First-principles data

RPA@r²SCAN predicts that PdNiGe (space group P4/nmm, tetragonal) has an energy of formation of -0.44 eV per atom.
LDA (VWN) gives Ca3Zn (space group P-6m2) a density of states within about 0.2 eV of the Fermi level of 1.185 states/eV per atom.